Computed values

crystal, space group, case, theory, result
K₂AgAuTe₂, "P6̄m2, hexagonal", T = 300 K, r2SCAN+rVV10, cubic anharmonicity of the forces at classical thermal amplitudes as a percentage of the harmonic term 29; four-phonon percentage of the total scattering rate of heat-carrying phonons 16; percentage of lattice thermal conductivity from wave-like tunnelling 5
NiGa₂Se₄, "P3̄m1, trigonal", T = 300 K, r2SCAN+rVV10, lattice component of thermal conductivity (κ_l) 10 W/(m·K); lattice thermal conductivity κ_pure of isotopically pure material 11 W/(m·K); lattice contribution to the thermal conductivity with 100 nm grains 5.9 W/(m·K); lattice thermal diffusivity α_L 5.9 mm²/s; C_V per unit volume 1.73 MJ/(m³ K); heat-capacity-weighted phonon–phonon linewidth in per cent of frequency 0.92
SmAgPb, P63mc, holes, HSE06, thermoelectric power at 600 K and a carrier density of 1e+18 cm⁻³ -24 μV K⁻¹; thermoelectric power at 600 K and a carrier density of 1e+19 cm⁻³ -23 μV K⁻¹; thermoelectric power at 600 K and a carrier density of 1e+20 cm⁻³ -21 μV K⁻¹; thermoelectric power at 600 K and a carrier density of 1e+21 cm⁻³ 15 μV K⁻¹
Cs2GeS4, C2/m, -, r2SCAN and r2SCAN+rVV10, maximum polar LO phonon wavenumber 476 cm⁻¹